Computed values

formula, symmetry, theory, remark, formation energy from the elements [eV/atom]
Ti4GeC2Sb, P-6m2, DFT-r2SCAN, -, -0.8
IrAg2Cu3, P2/m, LAK, doubtful: it includes the strain energy of another functional's geometry, 0.2